Within PET-OMat-S (machine-learned potential), Al2MgCGe in P3m1, No. 156 (under 6 GPa pressure) is found to have a cell volume per atom of 14.7 Å³ per atom. V2Hf2Si3Ge in Pm, No. 6 ((001) in-plane biaxial strain of +1.6%) was studied in SCAN, where its density of states N(E) averaged over approximately EF ± 0.2 eV equals 0.527 states/eV per atom.